Computed values

| Formula | Case | Theory | Remark | per-bond log10 TST rate (rate in s⁻¹) for 1 M preassociated etchant at T = 80 °C | per-bond log10 TST rate (rate in s⁻¹) for 1 M preassociated etchant at T = 160 °C |
|---|---|---|---|---|---|
| H2SO4-induced splitting of In(OH)2(H2O)-OIn(OH)2(H2O) (In2O3 model cluster) at its In–O bond under aqueous conditions | 1 M pre-complexed etchant, +3 explicit H2O, new metal-ligand bond forms first | LC-ωPBE-D3(BJ)/SMD//B3LYP-D4 | this method missed its lab check; the change with temperature is unreliable; the metal has fewer neighbors than in many solids, so may react far more easily than its film; the metal may hold too few waters; ωB97M-V's barriers on metals are below measured ones; forms with a further bridge, which can be much lower, were left out | 4.5 | 5.9 |